With LAK ΔSCF on r2SCAN geometries, we obtain for a low-density amorphous structure of InGaZnO$_4$ at 5.53 grams per cubic centimetre (defect-free, quenched sample 2) (remark: such values missed their lab check; a learned potential made the glass) a shift in the average binding-energy separation (O 1s minus In 3d) with respect to crystalline In$_2$O$_3$ of 0.25 eV, a shift of the average ΔBE (O 1s − Ga 2p) from its value in crystalline β-Ga$_2$O$_3$ of -0.19 eV and a shift in the average binding-energy separation (O 1s minus Zn 2p) with respect to crystalline ZnO of -0.30 eV. With r2SCAN ΔSCF, we obtain for a-In–Ga–Zn–O with cation ratio In:Ga:Zn = 1:1:2 (defect-free, quenched sample 5) (remark: such values missed their lab check; a learned potential made the glass) a shift in the average binding-energy separation (O 1s minus In 3d) with respect to crystalline In$_2$O$_3$ of 0.22 eV, a shift of the average ΔBE (O 1s − Ga 2p) from its value in crystalline β-Ga$_2$O$_3$ of -0.24 eV and a shift in the average binding-energy separation (O 1s minus Zn 2p) with respect to crystalline ZnO of -0.32 eV. Calculations on a-In–Ga–Zn–O with cation ratio In:Ga:Zn = 3:1:1 (defect-free, quenched sample 4) with HSE06 ΔSCF on r2SCAN geometries (remark: such values missed their lab check; a learned potential made the glass) yield a shift in the average binding-energy separation (O 1s minus In 3d) with respect to crystalline In$_2$O$_3$ of 0.00 eV, a shift of the average ΔBE (O 1s − Ga 2p) from its value in crystalline β-Ga$_2$O$_3$ of -0.46 eV and a shift in the average binding-energy separation (O 1s minus Zn 2p) with respect to crystalline ZnO of -0.37 eV. Calculations on a-In–Ga–Zn–O with cation ratio In:Ga:Zn = 4:2:3 (defect-free, quenched sample 5) with LAK ΔSCF on r2SCAN geometries (remark: such values missed their lab check; a learned potential made the glass) yield a shift in the average binding-energy separation (O 1s minus In 3d) with respect to crystalline In$_2$O$_3$ of 0.10 eV, a shift of the average ΔBE (O 1s − Ga 2p) from its value in crystalline β-Ga$_2$O$_3$ of -0.29 eV and a shift in the average binding-energy separation (O 1s minus Zn 2p) with respect to crystalline ZnO of -0.39 eV. With r2SCAN ΔSCF, we obtain for indium zinc oxide (amorphous, 1 In per 1 Zn) (defect-free, quenched sample 2) (remark: such values missed their lab check; a learned potential made the glass) a shift in the average binding-energy separation (O 1s minus In 3d) with respect to crystalline In$_2$O$_3$ of -0.14 eV and a shift in the average binding-energy separation (O 1s minus Zn 2p) with respect to crystalline ZnO of -0.45 eV. Calculations on amorphous In-Ga-Zn oxide (In:Ga:Zn = 2:1:2) (defect-free, quenched sample 2) with r2SCAN ΔSCF (remark: such values missed their lab check; a learned potential made the glass) yield a shift in the average binding-energy separation (O 1s minus In 3d) with respect to crystalline In$_2$O$_3$ of 0.01 eV, a shift of the average ΔBE (O 1s − Ga 2p) from its value in crystalline β-Ga$_2$O$_3$ of -0.35 eV and a shift in the average binding-energy separation (O 1s minus Zn 2p) with respect to crystalline ZnO of -0.42 eV. Calculations on a-In–Ga–Zn–O with cation ratio In:Ga:Zn = 3:1:2 (defect-free, quenched sample 6) with LAK ΔSCF on r2SCAN geometries (remark: such values missed their lab check; a learned potential made the glass) yield a shift in the average binding-energy separation (O 1s minus In 3d) with respect to crystalline In$_2$O$_3$ of -0.04 eV, a shift of the average ΔBE (O 1s − Ga 2p) from its value in crystalline β-Ga$_2$O$_3$ of -0.37 eV and a shift in the average binding-energy separation (O 1s minus Zn 2p) with respect to crystalline ZnO of -0.33 eV. With HSE06 ΔSCF on r2SCAN geometries, we obtain for a-In–Ga–Zn–O with cation ratio In:Ga:Zn = 4:1:1 (defect-free) (remark: such values missed their lab check; a learned potential made the glass) a change in the mean binding-energy difference O 1s less In 3d (relative to crystalline In2O3, highest of 4 quenched samples) of 0.12 eV, a between-sample variability (1 s.d.) of the shift in the mean O 1s binding energy referenced to In 3d, for 4 quenched samples of 0.09 eV, a change in the mean binding-energy difference O 1s less Zn 2p (relative to crystalline ZnO, mean over 4 quenched samples) of -0.51 eV, a change in the mean binding-energy difference O 1s less Zn 2p (relative to crystalline ZnO, lowest of 4 quenched samples) of -0.63 eV, a change in the mean binding-energy difference O 1s less Zn 2p (relative to crystalline ZnO, highest of 4 quenched samples) of -0.44 eV and a between-sample variability (1 s.d.) of the shift in the mean O 1s binding energy referenced to Zn 2p, for 4 quenched samples of 0.08 eV. Calculations on indium gallium oxide (amorphous, 1 In per 1 Ga) (defect-free, quenched sample 3) with HSE06 ΔSCF on r2SCAN geometries (remark: such values missed their lab check; a learned potential made the glass) yield a shift in the average binding-energy separation (O 1s minus In 3d) with respect to crystalline In$_2$O$_3$ of 0.01 eV and a shift of the average ΔBE (O 1s − Ga 2p) from its value in crystalline β-Ga$_2$O$_3$ of -0.16 eV. Calculations on a-In–Ga–Zn–O with cation ratio In:Ga:Zn = 1:4:1 (defect-free, quenched sample 2) with r2SCAN ΔSCF (remark: such values missed their lab check; a learned potential made the glass) yield a shift in the average binding-energy separation (O 1s minus In 3d) with respect to crystalline In$_2$O$_3$ of 0.28 eV, a shift of the average ΔBE (O 1s − Ga 2p) from its value in crystalline β-Ga$_2$O$_3$ of -0.16 eV and a shift in the average binding-energy separation (O 1s minus Zn 2p) with respect to crystalline ZnO of -0.11 eV. With LAK ΔSCF on r2SCAN geometries, we obtain for a-In–Ga–Zn–O with cation ratio In:Ga:Zn = 1:1:4 (defect-free, quenched sample 2) (remark: such values missed their lab check; a learned potential made the glass) a shift in the average binding-energy separation (O 1s minus In 3d) with respect to crystalline In$_2$O$_3$ of 0.19 eV, a shift of the average ΔBE (O 1s − Ga 2p) from its value in crystalline β-Ga$_2$O$_3$ of -0.44 eV and a shift in the average binding-energy separation (O 1s minus Zn 2p) with respect to crystalline ZnO of -0.29 eV.